First-principles data

[r²SCAN] Cu6ZnGe [P-6m2]: bulk modulus B = 148 GPa
[r²SCAN] Mg-Au-Cd compound MgAuCd2 [I4/mmm]: bulk modulus B = 75 GPa
[r2SCAN+U+rVV10] lithium manganese chloride Li4Mn3Cl10 [C2/m]: bulk modulus B = 28 GPa
[r²SCAN] LiSbTeO6 [R3]: bulk modulus B = 132 GPa